Compound & Space group & measured & Method & Result \\
\hline
ScAu$_2$Ga & P6$_3$/mmc & - & DFT-r2SCAN & spectral position of the reflectivity minimum 580 nm; reflectivity at the dip 43 % \\
Hf2Pd3Au3 & R32 & - & DFT-r2SCAN & hafnium 5d density of states at the Fermi energy per eV per hafnium atom 0.85; palladium 4d density of states at the Fermi energy per eV per palladium atom 0.18; gold 5d density of states at the Fermi energy per eV per gold atom 0.070 \\
ScZr$_2$TiN$_4$ & P2/m & - & DFT-r2SCAN & daylight transmittance of a 10 nm film 77 %; energy width ΔE of the hyperbolic window 0.00 eV; mean imaginary part of the interband dielectric function from 800 to 2500 nm 12 \\
gold(I) phosphide & Pmmn & - & DFT-r2SCAN & absorption cross section per particle volume (C$_{abs}$/V) for a small sphere immersed in water, 400 to 700 nm 17 μm²/μm³; absorption cross section per particle volume (C$_{abs}$/V) for a small sphere immersed in water, 700 to 1350 nm 4.6 μm²/μm³ \\
TlZnGaO4 & R3m & - & DFT-r2SCAN & E$_{hull}$ 41 meV/atom; atomisation energy per atom 4.02 eV per atom; ρ$_{calc}$ 7.83 g/cm³; energy of formation including the spin-orbit interaction -1.464 eV per atom \\
Sb$_2$OSe$_2$ & C2/m & - & r2SCAN+rVV10 shifted to the HSE06 gap & calculated absorption onset relative to the band gap 0.12 eV; lowest photon energy with direct absorption coefficient α$_{dir}$ ≥ 10 μm⁻¹ 2.38 eV; absorption coefficient at 589 nm from direct transitions 3.2 per μm; limiting efficiency of a 0.5-micrometre-thick solar cell based on the direct absorption spectrum 27.3 % \\
Ti$_2$FeAu & P4/mmm & - & DFT-r2SCAN & Ti-projected spin moment magnitude from a calculation with spin-orbit coupling 0.62 Bohr magnetons; Fe-projected spin moment magnitude from a calculation with spin-orbit coupling 2.10 Bohr magnetons \\
AgPd$_2$Te$_4$ & P2/m & - & r2SCAN+rVV10 & (ρλ)_max (worst transport axis) 26.1 ×10⁻¹⁶ Ω m² \\
Ti$_3$Al$_5$ & I4/mmm & - & DFT-r2SCAN & 3d orbital population per Ti atom (occupied states) 3.1; centre of gravity of the occupied Ti 3d states with respect to the Fermi energy -1.58 eV; 3p orbital population per Al atom (occupied states) 2.3; centre of gravity of the occupied Al 3p states with respect to the Fermi energy -3.58 eV \\
FrAmS$_2$ & R-3m & - & r2SCAN+rVV10 & E$_f$ -1.83 eV per atom \\
copper monofluorophosphate & P-1 & - & DFT-r2SCAN & C$_{44}$ 4.5 GPa; C$_{55}$ 26.2 GPa; C$_{66}$ 25.4 GPa; C$_{14}$ -4.6 GPa; C$_{15}$ 3.1 GPa; C$_{16}$ -4.2 GPa \\
CsZrBS4 & P21/m & - & DFT-r2SCAN & 5p orbital population per Cs atom (occupied states) 6.0; occupied Cs 5p band center relative to the valence band maximum -8.30 eV; 4d orbital population per Zr atom (occupied states) 2.5; 2p orbital population per B atom (occupied states) 2.3; 3p orbital population per S atom (occupied states) 4.6; occupied S 3p band center relative to the valence band maximum -2.69 eV \\
Ba$_3$ReO$_5$Cl$_2$ & Cmcm & - & r2SCAN shifted to the HSE06 gap & index of refraction for a-polarized light (589 nm) 1.91; RI at 589 nm (along b) 1.87; n$_c$(589 nm) 1.90 \\
wurtzite manganese monoxide & - & MnO (Fm-3m): formation enthalpy -1.97 eV/atom (298 K) & r2SCAN+U & E$_f$ -1.97 eV per atom \\
WCo2Ir & Cmcm & - & DFT-r2SCAN & d ln M/d ln V 2.47; modulus of hydrostatic compression 283 GPa \\
Hf$_2$GeAs & P4/mmm & - & DFT-r2SCAN & absorption cross section per particle volume (C$_{abs}$/V) for a small sphere immersed in water, 400 to 700 nm 12 μm²/μm³; absorption cross section per particle volume (C$_{abs}$/V) for a small sphere immersed in water, 700 to 1350 nm 9.3 μm²/μm³ \\